Computed values

crystal & symmetry & system & theory & result \\
\hline
monoclinic HfO2 & P21/c & In on Hf's site next to interstitial Cu & HSE06 & binding energy (positive if they attract) (In_Hf(-1) + Cu_i(+3) → In_Hf–Cu_i(+2)) 1.09 eV; binding energy (positive if they attract) (In_Hf(-1) + Cu_i(+2) → In_Hf–Cu_i(+1)) 0.82 eV; binding energy (positive if they attract) (In_Hf(-1) + Cu_i(+1) → In_Hf–Cu_i(0)) 0.44 eV \\
wurtzite GaN & P63mc & Li on Ga's site next to Si on Ga's site & HSE06 & binding energy (positive if they attract) (Fermi level at the valence band's top) 0.31 eV; binding energy (positive if they attract) (Fermi level at mid-gap) 1.10 eV; binding energy (positive if they attract) (Fermi level at the conduction band's bottom) 1.10 eV; binding energy (positive if they attract) (between neutral defects) 3.33 eV \\